crystal; symmetry; case; theory; theoretical energy gap [eV]; experiment
ScGaIn2S6; Pm; on the lattice of ScGaBi2S6; hybrid DFT (HSE06); 2.53; -
rhombohedral Ge2La2Se; R-3m; shear strain of +0.75% between the [0001] and [11-20] directions; HSE12; 0.00; -
cubic BeS (beryllium monosulfide); Fm-3m; -; HISS; 2.14; BeS (F-43m): band gap 5.5 eV
orthorhombic Cu3Mo; Pmmm; -; hybrid DFT (HSE06); 0.00; -